RbSnSe2S [P-1, no. 2] by PBEsol => theoretical widest band gap in the vicinity of the Fermi level 1.029 eV, theoretical gap between the highest occupied and lowest unoccupied levels 1.029 eV
CaYAgS3 [C2/m, no. 12] by HSE06 => theoretical widest band gap in the vicinity of the Fermi level 1.590 eV, theoretical gap between the highest occupied and lowest unoccupied levels 1.590 eV
SrCa2N2 [P-3m1], As substituting for N, 1 in 12 by GW (G₀W₀@r2SCAN) => theoretical widest band gap in the vicinity of the Fermi level 2.382 eV, theoretical gap between the highest occupied and lowest unoccupied levels 2.382 eV
Sn2Ge2SSe7 [Pm, no. 6], neutral H in an interstitial position, simulation box of 24 atoms by HSE06+D3(BJ) => theoretical widest band gap in the vicinity of the Fermi level 0.587 eV, theoretical gap between the highest occupied and lowest unoccupied levels 0.000 eV